DFT results

## γ-TeO2
r2SCAN results
change of the mean refractive index with pressure: 36.07 10⁻³ per GPa
largest stress-optic coefficient: 23.37 per TPa
largest acousto-optic figure of merit for longitudinal sound: 79.92 10⁻¹⁵ s³/kg
largest Brillouin figure n⁷p²/ρv: 862.4 10⁻⁹ m² s/kg